{"formula": "rhombohedral Cd8Sr4Ca3Ba", "sg": "R3m, no. 160", "xc": "PET-OMat-S (machine-learned potential)", "remark": "doubtful: the cell and its end members may not have kept one structure", "energy of mixing from BaSrCd2 and CaSrCd2 in the R3m structure [meV/atom]": -4.191}